Simulation summary

Crystal & Case & Theory & Remark & Result \\
\hline
subsurface interstitial F under the Si/Ti-terminated C54-TiSi2(131) surface & axes a < b < c, the most weakly bound atom of an adsorbed layer of 9.5 F atoms/nm² (7 per cell), with the others left on the surface, most stable site up to 2.15 Å deep & rev-vdW-DF2 & metastable, as a structure with a displaced host atom lies over 1 eV lower & vertical position of F above the clean surface's outermost atoms -1.44 Å; distance between F and the closest Si atom 1.84 Å; distance between F and the closest Ti atom 2.09 Å; distance d_F–F to the nearest neighbouring F of the overlayer 3.83 Å; AIM atomic charge q_F -0.94 e \\
atomic F on the Al-terminated Al3Ti(110) surface & 1.4 F atoms/nm², most stable site & rev-vdW-DF2 & - & vertical position of F above the clean surface's outermost atoms 1.30 Å; distance between F and the closest Al atom 1.90 Å; AIM atomic charge q_F -0.97 e \\
F adatom on the ferromagnetic Co(0001) surface & 2.1 F atoms/nm², most stable site & rev-vdW-DF2 & - & vertical position of F above the clean surface's outermost atoms 1.49 Å; distance between F and the closest Co atom 2.06 Å; AIM atomic charge q_F -0.67 e; change in the slab's magnetic moment 0.5 Bohr magnetons \\